First-principles data

| crystal | space group | case | method | shear modulus [GPa] | Young's modulus [GPa] |
|---|---|---|---|---|---|
| KNa2AuO2 | #58 | - | PBE | 19 | 47 |
| Sillén-type BaBiO2Br | Cmcm | - | r2SCAN+rVV10 | 23 | 58 |
| manganese(IV) oxide | #60 | - | r2SCAN+U | 144.7 | 359 |
| Ta4MoSb2 | #139 | - | r²SCAN | 79 | 208 |
| BiPtTe | #156 | - | r²SCAN | 15 | 40 |
| Ba2ThP2S | #194 | - | r2SCAN+rVV10 | 34.1 | 86.2 |
| Li2Mg5Ge3 | #156 | - | r²SCAN | 44.7 | 104 |
| RhPdBi4 | #8 | - | r²SCAN | 16 | 44 |
| CeRu3B2 | #191 | - | r²SCAN | 111 | 289 |
| Sm2Rh7 | #166 | - | PBE | 64 | 171 |
| Fe2Ni5Si | #123 | - | r²SCAN | 97 | 252 |
| Ti3O4F4 | #5 | - | r2SCAN+rVV10 | 55 | 136 |
| GdOs2B2 | Fddd | - | PBE | 59.2 | 161 |
| BaNiSi3 | #107 | - | r²SCAN | 54 | 131 |
| LaOsIrB2 | #43 | - | r²SCAN | 66 | 178 |
| GdWNiB6 | #44 | - | r²SCAN | 141 | 352 |
| RbPbVO4 | #2 | spin-restricted | r²SCAN | 7 | 18 |
| SrCa(CO3)2 | #14 | - | r²SCAN | 27 | 72 |
| orthorhombic LaYO3 | Pnma | - | r²SCAN | 65 | 170 |
| Ruddlesden–Popper K2SrTa2O7 | - | - | r²SCAN | 61 | 155 |
| Pt2NiSi | #69 | - | r²SCAN | 64.2 | 176 |
| CaMnO3 | Pnma | - | r2SCAN+U | 114.4 | 287 |
| beta-rhenium(IV) oxide | - | - | PBE | 156 | 393 |
| KGaMo2O8 | #147 | - | r²SCAN | 19.6 | 43 |